1. Cu$_2$SbTe (space group P$\bar{6}$m2): DFT-r2SCAN minimum Cu–Cu interatomic distance 2.55 Å, minimum Cu–Sb interatomic distance 2.73 Å, minimum Cu–Te interatomic distance 2.77 Å
2. La$_{10}$Si$_8$O$_3$ (space group P6/mmm): DFT-r2SCAN minimum La–O interatomic distance 2.34 Å, minimum Si–Si interatomic distance 2.39 Å, minimum La–Si interatomic distance 3.10 Å
3. Pt$_{15}$ZrMg$_4$ (space group P4/mmm): DFT-r2SCAN minimum Mg–Pt interatomic distance 2.76 Å, minimum Pt–Pt interatomic distance 2.77 Å, minimum Zr–Pt interatomic distance 2.79 Å
4. Ga$_4$Mg$_4$Ca$_3$ (space group Immm): DFT-r2SCAN minimum Ga–Ga interatomic distance 2.61 Å, minimum Mg–Ga interatomic distance 2.79 Å, minimum Ca–Ga interatomic distance 3.18 Å
5. ReLiNa$_2$K$_2$O$_6$ (space group C2/m): DFT-r2SCAN minimum Re–O interatomic distance 1.86 Å, minimum Li–O interatomic distance 2.16 Å, minimum Na–O interatomic distance 2.31 Å, minimum K–O interatomic distance 2.54 Å
6. Ba2AgGa7 (space group P-4m2): DFT-r2SCAN minimum Ga–Ga interatomic distance 2.65 Å, minimum Ag–Ga interatomic distance 2.67 Å, minimum Ba–Ga interatomic distance 3.46 Å
7. La$_6$P$_2$SeS$_3$ (space group C2/m): r2SCAN+rVV10 minimum La–P interatomic distance 2.93 Å, minimum La–S interatomic distance 2.93 Å, minimum La–Se interatomic distance 3.04 Å
8. C$_{20}$H$_8$Cl$_2$N$_4$O$_4$ (space group P2$_1$/c): r2SCAN+rVV10 minimum C–H interatomic distance 1.08 Å, minimum C–O interatomic distance 1.21 Å, minimum C–N interatomic distance 1.32 Å, minimum C–C interatomic distance 1.38 Å, minimum C–Cl interatomic distance 1.74 Å